crystal; system; method; length of the breaking C-H bond in the transition state [Å]; abs(ν_imag) at the TS, rigid slab [cm⁻¹]; q_Bader(ads) at the TS [e]; E_ZPE(TS) − E_ZPE(IS) [eV]
the reaction CH3CH(CH3)OH* → CH3CH(CH2)OH* + H* on Ru(0001) precovered with 1.9 (Cp) per nm²; 1.59 nm² cell; rev-vdW-DF2; 1.49; 971; -0.19; -0.15